Computed values

compound, case, theory, remark, ⁶⁷Zn C_Q [MHz]
InGaZnO4 in the amorphous state, "Zn atom (bonded to 5 O; 3.92 Å from the defect) at an O vacancy holding one H (charge -1; as H on metal; the missing O was bonded to 1 In and 3 Zn; nearest metals In at 1.4 Å, Zn at 2.2 Å, Zn at 2.4 Å, Zn at 3.0 Å and In at 3.2 Å)", HSE06 on r²SCAN geometries, "such values missed their lab check; a learned potential made the glass; metals trap two of the electrons, and in HSE06 such forms are almost never as stable as charge +1; includes a lasting rearrangement of the glass", 26.3